compound	space group	case	method	work function [eV]
TiGeSi	F222	(110) surface, 6.3 Å film	r²SCAN	4.73